Calculated properties

formula & space group & method & real relative permittivity (n² − k²) at 633 nm & absorptive part ε_2 of the complex permittivity for 633 nm light \\
\hline
Hf₃Mo₂Pd & Cmmm & r²SCAN & -2.7 & 18 \\
AlHf₂Zn₂ & Cmmm & r²SCAN & -1.2 & 19 \\
Au₈Cu₄La & I4/mmm & r²SCAN & -11 & 13 \\
Cu₂IrLa₂ & C2/m & r²SCAN & 0.01 & 19 \\
CaY2Cu2Al7 & R-3m & r²SCAN & -0.80 & 27 \\
PdTlY & P6̄2m & r²SCAN & 4.9 & 19 \\
La2ZnBi4 & P-4m2 & r²SCAN+rVV10 & 8.2 & 16 \\
Al₁₅Mg₂Sr₂ & R3̄m & r²SCAN & -28 & 30 \\
MgPdSi2 & P21/m & r²SCAN & 8.2 & 15 \\
Cu₂Ti & I4/mmm & r²SCAN & 4.0 & 21 \\
Sc3Ru2Cd & P4/mmm & r²SCAN & 2.3 & 13 \\
AgSe₅Y₆ & C2/m & r²SCAN & -6.0 & 8.7 \\
CoScSi₂ & Pnma & r²SCAN & 13 & 28 \\
AgBaMgSb₂ & I4̄m2 & r²SCAN+rVV10 & 7.6 & 8.2 \\
AuBaGa₂Pd & P4/nmm & r²SCAN & -14 & 15 \\
Al₂CFe₄Mn₂ & P4/mmm & r²SCAN & -1.9 & 21 \\